According to r2SCAN on r2SCAN+rVV10 geometries, a surface Mo atom (bonded to O and 10 Mo, and to F of the adsorbate; 1.1 Å below the adsorbate-free surface's top heavy atom) beside intact adsorbed HfF4 on Mo(110) surface with a 1/2 ML (2×1) oxygen overlayer in threefold sites (adsorbed at a surface density of 0.89 × 10¹⁴ per cm²) has an atoms-in-molecules (AIM) charge on Mo in the ground state of 0.47 e and a Bader charge on core-ionised Mo, counting the hole's positive charge of 0.04 e.